DFT results

Within DFT-PBEsol, the (110) surface plane of SnTiS4 (space group Imma) (5.0 Å thick film) is found to have a theoretical energy band gap of 0.72 eV. The (11-20) surface plane of Cs3F2Cl (space group P-3m1) (11.0 Å thick film) was studied in DFT (LDA), where its electron affinity χ equals 1.46 eV. As substituting for P in Y2PTe (space group R-3m) (25% As-doped) was studied in DFT (LDA), where its density of states within about 0.4 eV of the Fermi energy equals 0.339 states/eV per atom. MnCa2Br6 (space group C2/m) was studied in PBEsol+SOC, where its net magnetic moment μ equals 0.56 Bohr magnetons per atom. Within r2SCAN+D3(BJ)-ATM, Pd8Nb (space group I4/mmm) (remark: doubtful: it includes the strain energy of another functional's geometry) is found to have a formation energy from the elements of -0.31 eV/atom. Within DFT (r2SCAN), Ni6PdMn (space group P-6m2) is found to have a net magnetic moment μ of 1.06 Bohr magnetons per atom. Within mBEEF, neutral Pt on the Zn site in Zn3NiPt2La3 (space group P-62m) (supercell size: 27 atoms, reference: pure elements) (remark: doubtful: it includes the strain energy of another functional's geometry) is found to have a formation energy E_f of -0.93 eV. The (010) surface plane of C54 Al2Ru (10.0 Å thick film) was studied in r2SCAN+rVV10 (remark: doubtful: it includes the strain energy of another functional's geometry), where its surface energy equals 2.84 J/m². Within DFT (r2SCAN), Zn substituting for Ag (11-fold site) in Ag7Au2 (space group P-62m) (substituted fraction x = 1/21) is found to have a density of states within about 0.4 eV of the Fermi energy of 0.246 states/eV per atom. Bi substituting for Mg (site 1 of 2) in Pb5Mg3S8 (space group Amm2) (substituted fraction x = 1/6) was studied in DFT (r2SCAN) (remark: doubtful), where its ΔE_sub equals 3.23 eV. Within DFT-PBEsol, cubic Ti2C is found to have a density of states within about 0.4 eV of the Fermi energy of 0.528 states/eV per atom. Within DFT-PBEsol, Sn substituting for Ga (site 1 of 2) in FeIr4ZnGa2 (space group P4/mmm) (1 in 8) is found to have a ΔE_sub of 1.03 eV. Within hybrid DFT (HSE06), Mg2BN2Br (space group C2/c) is found to have a theoretical energy band gap of 4.62 eV. A sheet of PtVS2Se2 (space group C2/m) (2 monolayers) was studied in r2SCAN+D3(BJ), where its net magnetic moment μ equals 0.19 Bohr magnetons per atom. Within mBEEF, Zn2Ag2TeO6 (space group C2/m) (remark: doubtful: it includes the strain energy of another functional's geometry) is found to have a formation energy from the elements of -1.12 eV/atom. A neutral Se vacancy (site 2 of 5) in Hf4SnSe10 (space group C2/m) (30-atom cell) was studied in rev-vdW-DF2, where its theoretical gap between the highest occupied and lowest unoccupied levels equals 0.073 eV. The (101) surface plane of Al2Co3Mn (space group P4/mmm) (8.0 Å thick film) was studied in DFT-PBEsol, where its surface energy equals 2.98 J/m². P substituting for O (next to 4 Ca and 2 Sr) in Ca4SrO5 (space group C2/m) (substituted fraction x = 1/15) was studied in hybrid DFT (HSE06), where its cell length a equals 11.62 angstrom, its unit-cell parameter b equals 3.485 angstrom, its c lattice constant equals 8.651 angstrom, its avg. dopant–NN distance (6 neighbors) equals 2.698 angstrom and its ΔV/V (per-atom volumes) equals 5.289 %. The (100) surface plane of Al2Ta2Hf (space group P4/mbm) (10.7 Å thick film) was studied in DFT-PBEsol, where its WF equals 4.21 eV. The (100) surface plane of NiFeMn2 (space group I-4m2) (7.0 Å thick film) was studied in DFT (r2SCAN) (remark: doubtful), where its WF equals 3.98 eV. P substituting for In in rhombohedral In2O3 (substituted fraction x = 1/16) was studied in SevenNet-l3i5+D3(BJ) (machine-learned potential), where its ΔE_sub equals 1.60 eV. Within DFT (r2SCAN), the (100) surface of PdAuAgIn (space group I-4m2) (4.2 Å film) is found to have an average distance from each atom to its closest neighbor of 2.759 angstrom, a geometric slab thickness excluding atomic radii of 2.549 angstrom and a shortest interatomic distance of 2.751 angstrom. Within DFT (r2SCAN), Zn substituting for Mn in L21 GaMnCo2 (substituted fraction x = 1/8) is found to have a density of states within about 0.4 eV of the Fermi energy of 0.674 states/eV per atom, a spin polarization P close to the Fermi level of -16.89 %, a net magnetic moment of the simulation cell (spin only) of 38.03 μB and a maximum spin magnetic moment on a single atom of 3.220 μB. Within DFT (r2SCAN), the (101) surface plane of Ir2FeTi3 (space group P4/mmm) (14.0 Å thick film) is found to have an average distance from each atom to its closest neighbor of 2.536 angstrom, a geometric slab thickness excluding atomic radii of 13.05 angstrom and a shortest interatomic distance of 2.364 angstrom.